At the vdW-DF3-opt2 level, RhCuAl2 (space group Fm-3m) shows a DOS near EF (about ±0.2 eV) of 0.351 states/eV per atom and a Fermi-surface average of vF of 8.540 10⁵ m/s. At the HSE06 level, tetragonal Nb4MoAl (space group P4/mmm) shows an atomic volume of 17.0 Å^3/atom. At the PET-OMAD-S+D3(BJ) (machine-learned potential) level, MgCdHg2Se4 (space group I-42m) (-1.6% uniaxial strain along [100]) shows an atomic volume of 27.0 Å^3/atom. At the r²SCAN+D3(BJ)-ATM level, trigonal Mg2Y3In (space group P-3m1) shows an atomic volume of 26.7 Å^3/atom.